Simulation summary

compound  system  functional  remark  result
amorphous HfO2 with 6.7×10¹⁴ OH/cm²  reaction O-[C6H12BO2]* + Hf(NMe2)4 → O-Hf(NMe2)3* + [C6H12BO2]NMe2 (Hf(NMe2)4 = tetrakis(dimethylamido)hafnium) at a full inhibitor layer of pinacolborane (bound by HBpin + H* → BC6H12O2* + H2; 3.3 per nm²), at a gas pressure of 10 Pa, in a 1.19 nm² simulation cell  transition-state theory on r2SCAN+rVV10  not checked against measurements; from a constrained structure, not a true saddle; one patch of a glass that a learned potential made; with estimated vibrations  log10 of the prefactor of the reaction from the adsorbed state in s⁻¹ (250 °C) 7.5; log10 of the rate constant of the reaction from the adsorbed state in s⁻¹ (250 °C) -56.6
chlorine-functionalized SiO2(101) in the α-cristobalite phase with 4.9 Cl per nm²  tetrakis(ethylmethylamido)hafnium adsorbed, at a gas pressure of 10 Pa, in a 1.63 nm² simulation cell  transition-state theory on optB88-vdW//r2SCAN+rVV10  not checked against measurements  log10 of the equilibrium fractional coverage by the intact molecule, ignoring reactions (250 °C) -6.8
hydroxylated m-ZrO2(-111) with 4.5 bridging OH/nm²  MoCl5 adsorbed on a full inhibitor layer of ethanol (bound by EtOH + OH* → C2H5O* + H2O; 4.5 per nm²), supercell area of 1.33 nm²  optB88-vdW//r2SCAN+rVV10  not checked against measurements  molecular adsorption energy (negative if bound) -0.77 eV
pristine Ru(0001)  reaction [C5H14NSi]* + NiCp2 → C5H5* + [C5H14NSi]Ni(C5H5)* (NiCp2 = bis(cyclopentadienyl)nickel) at a full inhibitor layer of (dimethylamino)trimethylsilane (bound by SiMe3(NMe2) → SiC5H14N* + ½ H2; 1.9 per nm²), at a gas pressure of 10 Pa, in a 1.57 nm² simulation cell  transition-state theory on rev-vdW-DF2//r2SCAN+rVV10  not checked against measurements; from a constrained structure, not a true saddle; the final products' energy is unknown; with estimated vibrations  log10 of the net rate per site in s⁻¹, ignoring competing reactions (150 °C) -36.4; log10 of the net rate per site in s⁻¹, ignoring competing reactions (250 °C) -30.0; log10 of the net rate per site in s⁻¹, ignoring competing reactions (350 °C) -25.5
pristine Cu(111)  reaction Ru(chd)(CO)3 → Ru(chd)(CO)2* + CO* (Ru(chd)(CO)3 = tricarbonyl(1,3-cyclohexadiene)ruthenium) at a full inhibitor layer of 3-hexyne (bound by hexyne → C6H9* + ½ H2; 2.7 per nm²), supercell area of 1.48 nm²  r2SCAN+rVV10  -  Bader charge of the reacting Ru atom at the transition state 0.78 e; Bader charge of the reacting C atom at the transition state 1.05 e
pristine W(110)  reaction SiH3(NiPr2) → SiH3* + NiPr2* (SiH3(NiPr2) = (diisopropylamino)silane) at a full inhibitor layer of butanethiol (bound by BuSH → C4H9S* + ½ H2; 6.1 per nm²), less one molecule per cell,, at a gas pressure of 10 Pa, in a 1.48 nm² simulation cell  transition-state theory on optB88-vdW//r2SCAN+rVV10  not checked against measurements; from a constrained structure, not a true saddle; the reference layer relaxed to a lower form; with estimated vibrations  log10 of the rate constant of the reaction from the adsorbed state in s⁻¹ (250 °C) -30.9
bare TiN(100) surface  reaction [C6H5N]H* + WOCl4 → [C6H5N]WOCl3* + HCl at a full inhibitor layer of aniline (bound by aniline → C6H6N* + ½ H2; 4.5 per nm²), less one molecule per cell,, at a gas pressure of 10 Pa, in a 1.78 nm² simulation cell  transition-state theory on r2SCAN+rVV10  not checked against measurements; an upper limit; with estimated vibrations  log10 of the net rate per site in s⁻¹, ignoring competing reactions (250 °C) 4.1; log10 of the net rate per site in s⁻¹, ignoring competing reactions (400 °C) 4.0; log10 of the net rate per site in s⁻¹, ignoring competing reactions (550 °C) 4.0
amorphous Si3N4 with 4.3 × 10¹⁴ F/cm² and 4.3 × 10¹⁴ NH/cm²  reaction Ru(EtCp)2 → Ru(EtCp)* + EtCp* (opening one of the surface's Si-N bonds; Ru(EtCp)2 = bis(ethylcyclopentadienyl)ruthenium), supercell area of 1.16 nm²  r2SCAN+rVV10  its edge-sharing tetrahedra may be unusually reactive; one patch of a glass that a learned potential made; the slab has a lower form  length of the new Ru-N bond in the product 1.95 Å; length of the new C-Si bond in the product 1.89 Å
disordered RuO2 layer on Ru(0001), with 3.8 OH per nm² (a model of ruthenium's native oxide)  MoCl5 adsorbed on a full inhibitor layer of butanethiol (bound by BuSH + OH* → C4H9S* + H2O; 3.8 per nm²), at a gas pressure of 10 Pa, in a 1.57 nm² simulation cell  transition-state theory on rev-vdW-DF2//r2SCAN+rVV10  not checked against measurements; its electronic state is in doubt; one patch of a glass that a learned potential made; the adsorbed precursor is ionized, so this holds only at about one per cell; with estimated vibrations  log10 of the equilibrium fractional coverage by the intact molecule, ignoring reactions (400 °C) -5.7